Computed values

We ran r2SCAN with half a core hole on an O atom (of a hydroxyl; neighbours In at 2.13 Å (which has 5 O), In at 2.19 Å (6 O); H at 0.979 Å; 0.98 Å from the defect) at interstitial H (charge +1; as a hydroxyl; nearest metals Zn at 2.3 Å, In at 2.5 Å, In at 2.6 Å, Ga at 2.8 Å and Zn at 3.0 Å) in a-InGaZnO4 (broadened by 1 eV, energy scale aligned to the experimental peak of ZnO) (remark: such values missed their lab check; a learned potential made the glass) and found that its O K-edge absorption onset at a cross section of 0.25 Mb is 533.28 eV, its O K-edge XAS centroid (528–548 eV) is 539.70 eV, its O K-edge XAS peak position (1st of 2 peaks) is 537.5 eV and its energy of the 2nd of 2 maxima in the oxygen K-edge X-ray absorption spectrum is 540.1 eV.